Simulation summary

ordered CaMnRhAs1.5P0.5 [C2, no. 5]
functional: DFT-r2SCAN
mean atomic volume: 17 A^3/atom

Cd5Sn3Se8 [R-3m, no. 166], biaxially strained by -3% in the (0001) plane
functional: DFT-PBEsol
mean atomic volume: 23 A^3/atom

PtAg3 [Pm-3m], +2% biaxial strain in the (111) plane
functional: PET-OMAD-S (machine-learned potential)
mean atomic volume: 16 A^3/atom

Sr2CaRuSe6 [I4/m, no. 87]
functional: r2SCAN+D3(BJ)-ATM
mean atomic volume: 26 A^3/atom